Calculated properties

* a-In-Ga-O (cation ratio In:Ga = 1:1), Ga atom (bonded to 5 O; 3.78 Å from the defect) at interstitial H (charge -1; as a hydroxyl; nearest metals Ga at 2.4 Å, In at 2.7 Å, In at 2.8 Å, Ga at 3.0 Å and Ga at 3.1 Å): LAK on r2SCAN geometries (remark: such values missed their lab check; a learned potential made the glass; it may ionize in a larger cell; metals trap two of the electrons, and in HSE06 such forms are almost never as stable as charge +1) ⁷¹Ga NMR quadrupolar coupling parameter C_Q -11.6 MHz
* amorphous mixed oxide of indium, gallium and zinc in the atomic proportions 3:1:1, Ga atom (with a share of the trapped electrons; neighbours O at 1.83, 1.86 and 1.86 Å; nearest metal In at 2.76 Å; 1.73 Å from the defect) at an O vacancy (charge 0; the missing O was bonded to 2 In and 1 Ga; nearest metals In at 1.6 Å, Ga at 1.7 Å, In at 2.2 Å, In at 3.1 Å and Zn at 3.5 Å): DFT-r2SCAN (remark: such values missed their lab check; a learned potential made the glass) ⁷¹Ga NMR quadrupolar coupling parameter C_Q 11.8 MHz, EFG tensor asymmetry 0.32
* a-Ga-Zn-O (cation ratio Ga:Zn = 5:1), Ga atom (bonded to 4 O at 1.83 to 1.87 Å) (the highest in coupling of 3 such), defect-free quenched configuration #4: LAK on r2SCAN geometries (remark: such values missed their lab check; a learned potential made the glass) ⁷¹Ga NMR quadrupolar coupling parameter C_Q 14.5 MHz
* a-In-Ga-O (cation ratio In:Ga = 1:2), Ga atom (bonded to 5 O; 2.23 Å from the defect) at an O vacancy (charge +2; the missing O was bonded to 1 In and 2 Ga; nearest metals Ga at 2.1 Å, Ga at 2.2 Å, In at 2.9 Å, In at 3.3 Å and Ga at 3.4 Å): HSE06 on r2SCAN geometries (remark: such values missed their lab check; a learned potential made the glass) ⁷¹Ga NMR quadrupolar coupling parameter C_Q 11.1 MHz